First-principles data

Calculations on Al2In3N2P3 (#160) (+2.4% uniaxial strain along [1-100]) with vdW-DF-cx yield a computed band gap of 0.00 eV.